{"formula": "surface reaction CH2NC_ads → CHNC_ads + H_ads on single-crystal Ni(111)", "xc": "RPBE//rev-vdW-DF2", "remark": "not checked against measurements", "ΔrE for separately adsorbed species [eV]": 0.62}
{"formula": "amorphous Ga-Zn-O with Ga:Zn = 1:2", "case": "H atom (neighbours Ga at 1.69 Å (which has 3 O), Zn at 1.71 Å (3 O); nearest O at 2.73 and 2.81 Å) at an O vacancy holding one H (charge 0; as H on metal; the missing O was bonded to 2 Ga and 1 Zn; nearest metals Zn at 1.6 Å, Ga at 1.8 Å, Zn at 3.0 Å, Ga at 3.0 Å and Zn at 3.4 Å)", "xc": "DFT (r2SCAN)", "remark": "a learned potential made the glass; this form is never the stable one in HSE06", "spin-up minus spin-down s-electron count in the atomic PAW sphere [electrons]": 0.001}
{"formula": "monoclinic gallium(III) oxide", "case": "point defect Ni_Ga, octahedral Ga site, charge -1, 2 unpaired electrons, no free-carrier scattering, 1e20 defects/cm³", "xc": "r2SCAN + T-matrix and Boltzmann transport", "remark": "this method missed its lab check on dopants that give free carriers; the defect's scattering is probably a little low; leaves out scattering by the defect's spin or reorientation", "mean phonon relaxation rate due to defect scattering at 1.5 THz [ns⁻¹]": 0.21, "mean phonon relaxation rate due to defect scattering at 2 THz [ns⁻¹]": 0.75, "mean phonon relaxation rate due to defect scattering at 3 THz [ns⁻¹]": 3.4, "mean phonon relaxation rate due to defect scattering at 4 THz [ns⁻¹]": 15, "mean phonon relaxation rate due to defect scattering at 6 THz [ns⁻¹]": 28}
{"formula": "non-crystalline Al2O3 layer over a non-crystalline Si3N4 underlayer", "case": "O atom (bonded to 3 Al at 1.77 to 1.93 Å; 1.1 Å into the amorphous Al2O3 from the interface) in a stack", "xc": "HSE06 ΔSCF", "remark": "atoms' shifts narrowly missed their lab check; one small model of the interface", "O 1s binding energy shift relative to the average inside the amorphous Al2O3 [eV]": -0.89}